Computed values

According to HSE06 on r2SCAN geometries, an O atom (bonded to 1 In and 3 Zn; 2.64 Å from the defect) at an O vacancy (charge 0; the missing O was bonded to 1 Ga and 3 Zn; nearest metals Zn at 1.4 Å, Zn at 1.6 Å, Zn at 2.0 Å, Ga at 2.5 Å and Zn at 2.9 Å) in amorphous indium gallium zinc oxide with an atomic ratio of In:Ga:Zn = 1:3:6 (remark: such values missed their lab check; a learned potential made the glass; the sign means little, as η is near 1) has a ¹⁷O quadrupole coupling constant (C_Q) of -1.20 MHz.
At the transition-state theory on PBE0-D3(BJ) level, the gas-phase reaction V(NEtMe)4 → VH(NEtMe)3 + MeN=CHMe (remark: not checked against measurements) shows a common logarithm of the unimolecular rate coefficient in the high-pressure limit (s⁻¹), 200 °C of -10.4, a common logarithm of the unimolecular rate coefficient in the high-pressure limit (s⁻¹), 300 °C of -6.3 and a common logarithm of the unimolecular rate coefficient in the high-pressure limit (s⁻¹), 400 °C of -3.4.
According to r2SCAN+rVV10, a single Cu adatom on the Ta_0.75Sn_0.25 top layer of Ta(110) (remark: this method missed its lab check on metal adatoms; the added element's arrangement is assumed) has an adsorption energy relative to the free atom (negative = bound) of -3.713 eV.
According to r2SCAN meta-GGA, zirconium-site erbium in HfZrO4 (HZO) [Cmmm] has an unpaired electron count excluding 4f shells at charge 0 of 1 and an unpaired electron count excluding 4f shells at charge -1 of 0.0.
At the rev-vdW-DF2 level, an ordered monolayer of the amine C6H7N (R-NH2 → RNH2*, R = phenyl) on pristine anatase TiO2(101) (3.45 molecules/nm², 2 per cell) (remark: this kind of calculation missed its lab check) shows a monolayer thickness d between the uppermost atoms of the uncoated substrate and of the molecules, neglecting H of 4.1 Å.
At the LC-ωPBE-D3(BJ)/SMD//B3LYP-D4 level, the aqueous oxidation of the Si-Sn bond of Si(OH)3-SnH3 (a cluster model of SiGeSn) by peracetic acid (3 further explicit waters, etchant at 1 mol/L, an alternative to the lowest path found, one-step oxidation) (remark: this method missed its lab check) shows a ΔG‡(25 °C, largest rise from reactants or any earlier minimum) of 100.0 kJ mol⁻¹.
At the r2SCAN+rVV10 level, one CO2 molecule in organosilicate glass (SiCOH) with two methyl groups to three Si (modelled as Si27C18O45H54) (at one cell's lowest site, centred 2.6 Å from the nearest atom of the undisturbed glass, closest contact O to H 2.51 Å) (remark: not checked against measurements; the glass is a bond-switching model) shows an incorporation energy relative to the isolated gas species (negative if bound) of -0.32 eV and a zero-point energy (ZPE) contribution to the energy of solution of 0.03 eV.
At the rev-vdW-DF2 level, the reaction MoCp2* → Mo(Cp)* + (Cp)* on Si-terminated tetragonal MoSi2(112) (remark: this method missed its lab check; the saddle is mainly another motion than the bond's breaking) shows a transition-state energy relative to the adsorbed reactant of 0.35 eV.
At the optB88-vdW//rev-vdW-DF2 level, cyclo[C(CH)CCCCHCH]* on Ru(10-15) (remark: the same calculation in rev-vdW-DF2 missed its lab check) shows a formation energy w.r.t. CH4(g) + H2(g) of 7.44 eV.
At the HSE06 (relaxed in HSE06) + transition-state theory with r2SCAN prefactors level, hydrogen interstitial (H_i) in amorphous In-Zn oxide with In:Zn = 5:1 (174-atom supercell, sample 3) (remark: a learned potential made the glass; the activation energy is too high, to judge by measurements; corrected for the glass's own relaxation) shows a log10(D [cm²/s]) (q = +1, T = 100 °C) of -16.1, a log10(D [cm²/s]) (q = +1, T = 200 °C) of -13.1, a log10(D [cm²/s]) (q = +1, T = 300 °C) of -11.1 and a log10(D [cm²/s]) (q = +1, T = 400 °C) of -9.8.
According to HSE06 hybrid DFT, polar orthorhombic (Pca21) HfO2 with In on 3.12% of the cation sites and Ta on 3.12% of the cation sites (stress-free, one quasi-random Hf30InTaO64 cell) (remark: not checked against measurements) has a computed energy gap (counting any defect levels) of 5.4 eV.
At the r2SCAN+rVV10//PBE0-D3(BJ) level, the gas-phase reaction AlH(CH3)I → Al(CH3)I + H (remark: not checked against measurements) shows an enthalpy change for the reaction at 298 K of 327.9 kJ mol⁻¹.
According to optB86b-vdW, a 0°-aligned HfSe2 bilayer with AbC-BcA stacking order (stacking order: bottom → top, anions: uppercase) (remark: not checked against measurements) has a computed energy gap of 0.4 eV.
At the HSE06 ΔSCF on r2SCAN+rVV10 geometries level, a C atom (bonded to 3 H and C; one of 3 alike) of intact adsorbed GaEt3 on amorphous Si3N4 with 4.3 NH2 and 4.3 NH per nm² (coverage 0.86 per nm²) (remark: its lab check passed, but had no case like this; one small patch, and a learned potential made the glass; the surface is metastable, as it has a lower form) shows a binding energy Eb of the carbon 1s level with respect to the vacuum level of the surface without adsorbates (calibrated to one measured line) of 288.65 eV.
At the PBE0-D3(BJ)//ωB97X-D3(BJ) level, the gas-phase electron-impact dissociative ionization (TaCl5)2 + e⁻ → TaCl5⁺ + TaCl5 + 2e⁻ (remark: not checked against measurements) shows a thermochemical onset at 0 K of 10.83 eV.
At the r2SCAN+rVV10 level, a surface Al atom (bonded to H and 3 O; level with the adsorbate-free surface's top heavy atom) beside reacted SiH4 (split into SiH3 (on O) and H (on Al)) on bare amorphous Al2O3 (coverage 0.90 per nm²) (remark: one small patch, and a learned potential made the glass; other products may be lower) shows an Al–H bond length of 1.58 Å, a min. Al-O bond distance of 1.72 Å and a longest Al-O bond distance of 1.86 Å.